Q: What does r2SCAN give for Al3Bi3Cs2H3K (R3) (remark: doubtful)?
A: The hole mass (harmonic mean over directions) is 0.137 m_e.

Task: estimate the PBEsol result for ordered Hf0.5Ti0.5O2 (I4_1md) ([001] axis strained uniaxially by +1.2%).
Answer: lowest optical phonon at the zone centre (negative if imaginary) 52.37 cm⁻¹

Task: estimate the PET-OMat-S (machine-learned potential) result for Al3Ti2Zn (Cmmm) (remark: without LO-TO splitting).
Answer: highest zone-center phonon frequency 335 cm⁻¹

Task: estimate the LDA result for Cu7Te (Fm-3m) (remark: doubtful: it includes the strain energy of another functional's geometry).
Answer: formation energy 0.24 eV per atom

Q: What does BEEF-vdW give for AlMoNiW (F-43m)?
A: The lowest optical phonon at the zone centre (negative if imaginary) is 158.1 cm⁻¹.

Task: estimate the r2SCAN result for Co2GaGe (Fm-3m) (biaxial ε∥ = +4.5%, (001) plane).
Answer: density of states within about 0.2 eV of the Fermi level 0.346 states/eV per atom, mean Fermi velocity 5.768 10⁵ m/s, spin polarisation near the Fermi level 12.66 %, largest spin moment on one atom 0.856 μB, energy relative to the unstrained cell 37.92 meV/atom and mean in-plane stress, positive in tension 10.99 GPa

Task: estimate the MACE-MPA-0 (machine-learned potential) result for Ca3CdO4 (Pmmm).
Answer: volume 14.0 Å³ per atom

Task: estimate the LDA (VWN) result for LaSi3Zn4 (P4/mmm).
Answer: calculated band gap 0.00 eV

Task: estimate the PBEsol result for LiRbK2OI2 (I4mm).
Answer: formation energy -1.42 eV per atom

Task: estimate the HSE06 result for AgAuZr2 (Pmmm) (remark: doubtful: it relaxed to a cell whose proportions differ from the given one's by over 8%).
Answer: lowest optical phonon at the zone centre (negative if imaginary) 79.37 cm⁻¹

Q: What does PET-OMat-S (machine-learned potential) give for ordered Ba0.5Ca0.5CuP (P-3m1)?
A: The volume is 21.0 Å³ per atom.

Task: estimate the MACE-MPA-0 (machine-learned potential) result for Ba2CoAgC (P4/mmm).
Answer: elastic constant C44 6.38 GPa, Poisson's ratio (Hill average) 0.325, longitudinal speed of sound in a polycrystal 3.374 km/s, transverse speed of sound in a polycrystal 1.718 km/s and elastic Debye temperature 194.4 K